Calculations on Co3PtNi2 (I41/amd, tetragonal) with EAM (force field) (remark: without LO-TO splitting) yield an ω_max(Γ) of 300 1/cm.
Calculations on PdAu2Sn2Sb2 (C2/m, monoclinic) with PET-OMat-S (machine-learned potential) (remark: without LO-TO splitting) yield an ω_max(Γ) of 159 1/cm.
With EAM (force field), we obtain for Ni2AgAl3 (P3m1, trigonal) (remark: doubtful: it relaxed to a cell whose proportions differ from the given one's by over 8%; without LO-TO splitting) an ω_max(Γ) of 295 1/cm.
With PET-OMat-S (machine-learned potential), we obtain for TiAuAl (P-6m2) (remark: without LO-TO splitting) an ω_max(Γ) of 328 1/cm.
Calculations on Y4Ag2InGa (R-3m) with DFT-PBEsol (remark: without LO-TO splitting) yield an ω_max(Γ) of 158 1/cm.
Calculations on Ag4CuAl3 (P2/m, monoclinic) with DFT-PBEsol (remark: without LO-TO splitting) yield an ω_max(Γ) of 283 1/cm.
Calculations on TiNbSb (I4mm, tetragonal) with DFT-PBEsol (remark: without LO-TO splitting) yield an ω_max(Γ) of 244 1/cm.
Calculations on IrCoGe4 (P4/mmm, tetragonal) with MACE-MPA-0 (machine-learned potential) (remark: without LO-TO splitting) yield an ω_max(Γ) of 204 1/cm.